crystal & symmetry & experiment & theory & ΔE$_{f}$ [eV per atom] \\
\hline
Mn5Al2Si3 & P21 & - & r²SCAN & -0.27 \\
tetragonal titanium(III) oxide & #141 & Ti2O3 (corundum, R-3c): formation enthalpy = -1537 kJ/mol & r2SCAN+U & -2.97 \\